{"compound": "AlF5Na2", "space_group": "P4/mmm", "method": "r2SCAN", "electron effective mass m* [m₀]": 0.61}
{"compound": "ordered Ta0.5Nb1.5Au", "space_group": "Amm2", "system": "in the TaMo3Au2 lattice", "method": "r2SCAN+D3(BJ)-ATM+SOC", "density of states N(E) averaged over approximately E_F ± 0.2 eV [states/eV per atom]": 0.510}
{"compound": "CsO4Rb2Re", "space_group": "I-4", "system": "+1.6% biaxial strain parallel to (001)", "method": "r2SCAN", "lattice constant a [angstrom]": 6.645, "unit-cell edge length c [angstrom]": 8.053, "density [g/cm^3]": 5.175, "average distance from each atom to its closest neighbor [angstrom]": 2.235, "shortest center-to-vertex distance in the Re coordination polyhedron [angstrom]": 1.822, "longest Re–neighbour distance in the first coordination sphere [angstrom]": 1.822}
{"compound": "NbW4", "space_group": "I4/m", "method": "HSE06", "density of states N(E) averaged over approximately E_F ± 0.2 eV [states/eV per atom]": 0.310, "Voigt–Reuss–Hill shear modulus [GPa]": 139.3, "Young's modulus (Voigt–Reuss–Hill average) [GPa]": 361.6, "c11 [GPa]": 491.7, "c12 [GPa]": 213.1, "c13 [GPa]": 187.3}
{"compound": "S3Sc2", "space_group": "R-3c", "experiment": "S3Sc2 (orthorhombic, Fddd): density = 2.91 g/cm³ (298 K)", "method": "r2SCAN", "density [g/cm^3]": 2.918, "average distance from each atom to its closest neighbor [angstrom]": 2.555, "lattice constant a [angstrom]": 6.453, "unit-cell edge length c [angstrom]": 17.62, "⟨d_NN⟩ (Sc site, 6-fold coordination) [angstrom]": 2.586}
{"compound": "Ba3NiO4", "space_group": "R-3c", "method": "SOGGA", "formation energy from the elements [eV per atom]": -2.17}
{"compound": "MgPb2S3", "space_group": "P-3m1", "method": "RPA@r2SCAN", "formation energy from the elements [eV per atom]": -1.02}
{"compound": "Ba2SnPbO6", "space_group": "C2/m", "system": "-1% uniaxial strain along [100]", "method": "r2SCAN", "remark": "without LO-TO splitting", "highest Γ-point phonon frequency [1/cm]": 697}
{"compound": "ordered Mg0.5Zn0.5O", "space_group": "R3m", "system": "-4.5% uniaxial deformation along [11-20]", "method": "PBEsol", "atomic volume [Å³ per atom]": 11.7}
{"compound": "TiMnTe4", "space_group": "P-3m1", "system": "+2.25% shear strain between [11-20] and [0001]", "method": "rVV10", "frequency of the lowest Γ-point optical mode (negative values denote imaginary frequencies) [1/cm]": 21.88}
{"compound": "AlAsGaN", "space_group": "P3m1", "method": "r2SCAN", "atomic volume [Å³ per atom]": 16.2}
{"compound": "As2Ga3InP2", "space_group": "Pm", "method": "PBEsol", "atomic volume [Å³ per atom]": 22.6}
{"compound": "Ag2LaLi", "space_group": "R-3m", "method": "HSE06", "bulk modulus B [GPa]": 46}
{"compound": "AgBiZn", "space_group": "C2/m", "method": "PBEsol", "remark": "without LO-TO splitting", "highest Γ-point phonon frequency [1/cm]": 164}
{"compound": "Hf4ScTi", "space_group": "Amm2", "method": "TM", "density of states N(E) averaged over approximately E_F ± 0.2 eV [states/eV per atom]": 0.729}
{"compound": "AlInLa6Zn4", "space_group": "I4/mmm", "method": "OFR2", "remark": "doubtful: it includes the strain energy of another functional's geometry", "formation energy from the elements [eV per atom]": -0.36}
{"compound": "Hg2S5Sn2Zn", "space_group": "R3m", "method": "PET-MAD-S 1.6 (machine-learned potential)", "frequency of the lowest Γ-point optical mode (negative values denote imaginary frequencies) [1/cm]": -34.47}
{"compound": "HfRh2Sc", "space_group": "Fm-3m", "method": "LDA", "density of states N(E) averaged over approximately E_F ± 0.4 eV [states/eV per atom]": 0.709}
{"compound": "AlMgRhTi", "space_group": "F-43m", "method": "HSE06", "atomic volume [Å³ per atom]": 14.9}
{"compound": "In3Zr", "space_group": "I4/mmm", "system": "+2.4% (001) biaxial strain, out-of-plane dimension fixed", "method": "PBEsol", "frequency of the lowest Γ-point optical mode (negative values denote imaginary frequencies) [1/cm]": 71.28}
{"compound": "MoSe3", "space_group": "Imma", "method": "PBEsol", "atomic volume [Å³ per atom]": 22.1}
{"compound": "CaCuRuSi2", "space_group": "I-4m2", "method": "MACE-MPA-0 (machine-learned potential)", "formation energy from the elements [eV per atom]": -0.52}
{"compound": "AlIrRhZn", "space_group": "F-43m", "system": "-2.4% (110) biaxial strain, out-of-plane dimension fixed", "method": "r2SCAN", "frequency of the lowest Γ-point optical mode (negative values denote imaginary frequencies) [1/cm]": 193.0}
{"compound": "AgCl3Mg", "space_group": "R-3", "method": "PBEsol", "electron effective mass m* [m₀]": 0.32}